[r2SCAN+U] Sr3MnNb2O9 in P-3m1: hull distance = 7 meV atom⁻¹, crystallographic density Dx = 5.40 g/cm³